First-principles data

| Formula | Symmetry | Case | Method | Calculated band gap [eV] |
|---|---|---|---|---|
| PbSi2C2Sn | P3m1 | under uniaxial strain of -2.4% in the [0001] direction | LDA | 0.00 |